Computed values

## Mg4S3Te in No. 6, uniaxial [010] strain of +1.5%
r2SCAN results
longest distance from S to its first shell of neighbours: 2.495 Å
mean transverse strain: -0.563 %

## aluminum sulfide (Al2S3) in No. 9, biaxial ε∥ = -4.5%, (001) plane
PBEsol results
longest distance from S to its first shell of neighbours: 2.315 Å
strain normal to the (001) plane: 1.748 %